Calculated properties

| compound | symmetry | system | functional | long-wave refractive index by independent particles | long-wave birefringence by independent particles | expt. |
|---|---|---|---|---|---|---|
| MgS2O7 | P21 | gap: G0W0, wavelength: 589, thickness: 500 | r2SCAN with independent particles and G0W0's gap, at long wavelengths | 1.48 | 0.007 | - |
| fresnoite (TiBa<sub>2</sub>Si<sub>2</sub>O<sub>8</sub>) | - | gap: G0W0, wavelength: 589, thickness: 500 | r2SCAN with independent particles and G0W0's gap, at long wavelengths | 1.70 | 0.049 | refractive index 1.775 (fresnoite), size of the birefringence 0.01 (fresnoite, single crystal, at 589 nm, synthetic) |
| PdBr4 | P2/c | gap: HSE06, wavelength: 589, thickness: 500 | r2SCAN with independent particles and HSE06's gap, at long wavelengths | 3.55 | 0.354 | - |
| polar orthorhombic hafnium(IV) oxide | Pca2<sub>1</sub> | gap: HSE06, wavelength: 589, thickness: 500 | r2SCAN with independent particles and HSE06's gap, at long wavelengths | 2.09 | 0.046 | HfO2 (phase not stated): refractive index 2.08 (at 480 nm) |
| FeS2O6F2 | C2 | gap: HSE06, wavelength: 589, thickness: 500 | r2SCAN+U with independent particles and HSE06's gap, at long wavelengths | 1.56 | 0.044 | - |
| lead bismuth oxybromide (PbBiO<sub>2</sub>Br) | P4/mmm | gap: HSE06, wavelength: 589, thickness: 500 | r2SCAN+rVV10 with independent particles and HSE06's gap, at long wavelengths | 2.39 | 0.116 | - |
| Ga<sub>11</sub>Hg<sub>7</sub>Ge<sub>7</sub>P<sub>25</sub> | P1 | gap: HSE06, wavelength: 827, thickness: 500 | r2SCAN with independent particles and HSE06's gap, at long wavelengths | 3.30 | 0.032 | - |
| sodium trifluoromanganate (NaMnF<sub>3</sub>) | Fddd | gap: HSE06, wavelength: 589, thickness: 500 | r2SCAN+U with independent particles and HSE06's gap, at long wavelengths | 1.39 | 0.015 | NaMnF3 (distorted perovskite, Pnma): refractive index 1.425 (at 589 nm) |
| CuYBaSe<sub>3</sub> | Cmcm | gap: HSE06, wavelength: 589, thickness: 500 | r2SCAN+rVV10 with independent particles and HSE06's gap, at long wavelengths | 2.55 | 0.074 | - |
| MnTiB<sub>2</sub>O<sub>6</sub> | R-3 | gap: HSE06, wavelength: 589, thickness: 500 | r2SCAN+U with independent particles and HSE06's gap, at long wavelengths | 2.02 | 0.072 | - |
| Mo<sub>2</sub>MnO<sub>4</sub> | R-3m | gap: HSE06, wavelength: 589, thickness: 500 | r2SCAN+U with independent particles and HSE06's gap, at long wavelengths | 2.24 | 0.039 | - |
| NbCuO<sub>3</sub> | C2/m | gap: HSE06, wavelength: 589, thickness: 500 | r2SCAN with independent particles and HSE06's gap, at long wavelengths | 2.33 | 0.218 | - |